Computed values

[TASK] interstitial-type O defect near the boundary of non-crystalline HfO2 on non-crystalline In3GaZn2O8, 1.0 Å into the amorphous HfO2 from interface 1, bonded to 2 Hf + 1 O + 1 Zn at charge +2, bonded to 1 Hf + 1 In + 1 Zn at charge -2 (remark: one site in one model; the glass itself may hold the carrier; the same calculation in HSE06 missed its lab check): E(+1/0) − E_V, with E_V of amorphous In3GaZn2O8 = 0.22 eV, E(0/-2) − E_V, with E_V of amorphous In3GaZn2O8 = 0.49 eV
[HISS] interstitial-type O defect near the boundary of non-crystalline Al2O3 on non-crystalline In3GaZn2O8, 2.4 Å into the amorphous In3GaZn2O8 from interface 1, bonded to 2 Ga + 1 O at charge +2, bonded to 2 Ga + 1 Zn at charge -2 (remark: one site in one model; the defect moves or rebonds away from this site; not converged with the cell's size; its depth differs with its charge; the same calculation in HSE06 missed its lab check): E(0/-2) − E_V, with E_V of amorphous In3GaZn2O8 = 2.12 eV